Simulation summary

a Ba3SnCl2(010) slab [Immm, orthorhombic] (9.9 Å film) was studied in DFT-PBEsol, where its N(E) within ~0.2 eV of EF equals 0.374 states/eV per atom.

The point defect P_Te (next to 2 Bi, 3 In and 1 Sb) in In2BiSbTe4 [P2/m, monoclinic] (1 in 16) was studied in hybrid DFT (HSE06) (remark: doubtful: it includes the strain energy of another functional's geometry), where its energy of substitution equals 0.74 eV.

Within PET-OMat-S (machine-learned potential), CSi7 [C2/m] (remark: doubtful: a label or description may not fit the structure that was computed) is found to have an E_form of 0.84 eV atom⁻¹.

TiTaMo2 [P4mm] was studied in DFT (r2SCAN), where its lattice parameter a equals 3.157 Å, its c-axis length equals 6.561 Å, its crystallographic density Dx equals 10.68 g/cm3, its nearest-neighbor distance averaged over all atoms equals 2.733 Å and its min. internuclear distance equals 2.690 Å.

Within hybrid DFT (HSE06), a Fe2CoNi3(10-10) slab [P-3m1, trigonal] (6.4 Å film) (remark: doubtful: it includes the strain energy of another functional's geometry) is found to have an E_surf of 1.62 J/m^2.

Within DFT (r2SCAN), a Ca2GeP2(100) slab [Cmc21, orthorhombic] (5.7 Å film) is found to have a nearest-neighbor distance averaged over all atoms of 2.534 Å, a film thickness t from the outermost nuclear positions of 4.122 Å and a min. internuclear distance of 2.177 Å.

Within DFT (LDA), a (001)-oriented film of YFe4Sn6 (about 9 Å thick (on the ordered crystal's own axes)) is found to have an electron work function of 4.72 eV.

The point defect Li_Au (next to 4 Ni and 8 Zn) in Ni3Au2Zn3 [P-4m2, tetragonal] (12.5% Li) was studied in DFT (r2SCAN) (remark: doubtful: the k-mesh, or the interpolation on it, may be too coarse), where its N(E) within ~0.4 eV of EF equals 0.537 states/eV per atom.

Within DFT (r2SCAN), the point defect Fe_Mo (next to 2 S and 4 Se) in a sheet of NbMo3S4Se4 (16.7% Fe) is found to have an electron work function of 5.34 eV.

a V2CuGa(010) slab [P21/m, monoclinic] (9.4 Å film) was studied in vdW-DF2, where its N(E) within ~0.2 eV of EF equals 0.783 states/eV per atom.

Within DFT (LDA), Cl substituting for C in La6In2CO [Fm-3m] (1 in 4) is found to have a N(E) within ~0.4 eV of EF of 0.554 states/eV per atom.

Within DFT (r2SCAN), Ba2PtSi [Amm2] is found to have a lattice parameter a of 4.521 Å, a lattice parameter b of 5.132 Å and a c-axis length of 10.83 Å.

Within HISS, a RuCo3(11-20) slab [P-6m2, hexagonal] (5.1 Å film) is found to have a calculated band gap Eg of 0.00 eV.

Within r2SCAN+D3(BJ), InRhBr6 [C2] (remark: doubtful) is found to have a hole eff. mass (directional harmonic avg.) of 1.902 m₀.

Within r2SCAN+rVV10, the point defect P_O in anatase (TiO2) (1 in 20) (remark: doubtful: it includes the strain energy of another functional's geometry) is found to have an energy of substitution of 7.50 eV.

ordered Sc0.25In0.5Al0.25N [Pm, monoclinic] was studied in PET-MAD-S 1.6 (machine-learned potential), where its E_form equals -0.89 eV atom⁻¹.